We ran r2SCAN+rVV10 on a (10-12)-oriented surface of In1 Se2 Tl1 (space group P6$_3$/mmc, #194) and found that its specific surface energy is 0.4 J/m².
When a (130)-oriented surface of Al1 O6 Pd2 (space group Pbcn, #60) is calculated with DFT (r2SCAN), the specific surface energy is 1.3 J/m².
We ran DFT (r2SCAN) on a (041)-oriented surface of Ni4 Pr1 Ru1 (space group Cmmm, #65) and found that its specific surface energy is 2.0 J/m².
When a (11-22)-oriented surface of Al1 Bi1 O6 Te1 (space group P312, #149) is calculated with DFT (r2SCAN), the specific surface energy is 1.0 J/m².
When a (001)-oriented surface of Li1 Mg6 Ni1 (space group I4/mmm, #139) (no spin) is calculated with DFT (r2SCAN), the specific surface energy is 0.8 J/m².
When a (101)-oriented surface of Al1 Ni5 P1 (space group P4/mmm, #123) (no spin) is calculated with DFT (r2SCAN), the specific surface energy is 2.0 J/m².
When a (01-15)-oriented surface of Ba3 La4 O9 (space group R3, #146) is calculated with DFT (r2SCAN), the specific surface energy is 0.8 J/m².
When a (0001)-oriented surface of Bi1 O6 Ru2 (space group P-31m, #162) is calculated with DFT (r2SCAN) (remark: may be polar), the specific surface energy is 0.9 J/m².
When a (001)-oriented surface of In3 Rh1 Te1 (space group Pnma, #62) is calculated with DFT-PBEsol, the specific surface energy is 0.2 J/m².
When a (101)-oriented surface of Pt3 Sn1 (space group I4/mmm, #139) is calculated with DFT (r2SCAN), the specific surface energy is 1.4 J/m².
When the (-111) surface of Cs6TlPb5Br18 (space group P-1) is calculated with r2SCAN+rVV10 (remark: perhaps lowered by a distortion), the specific surface energy is 0.3 J/m².
When a (401)-oriented surface of Au2 Cd9 Pd6 Pt1 (space group Cmmm, #65) is calculated with DFT (r2SCAN), the specific surface energy is 1.1 J/m².
When a (001)-oriented surface of Ba15 O40 Tc1 Tl1 W7 (space group Cm, #8) is calculated with DFT (r2SCAN) (remark: may be polar), the specific surface energy is 0.5 J/m².
We ran DFT (r2SCAN) on a (13-1)-oriented surface of Ag1 Hg1 O4 V1 (space group C2/c, #15) and found that its specific surface energy is 0.5 J/m².
When the (210) surface of Mg2Cd2Te3Se (space group C2) is calculated with r2SCAN+rVV10, the specific surface energy is 0.5 J/m².
When the (3-1-21) surface of Ba3Sr4Ge13 (space group P3) is calculated with DFT (r2SCAN), the specific surface energy is 0.5 J/m².